Calculated properties

Within rev-vdW-DF2//r2SCAN+rVV10, the reaction Hf(NO3)4 → HfN4O12* (with its ring open) at a full inhibitor layer of (dimethylamino)trimethylsilane (bound by SiMe3(NMe2) → SiC5H14N* + ½ H2; 1.9 per nm²) on bare Ru(0001) surface (1.57 nm² periodic slab model) (remark: not checked against measurements; other bonds change too; the inhibitors move aside, over an unknown barrier) is found to have a reaction energy to the adsorbed products, relative to the separated reactants of -4.57 eV.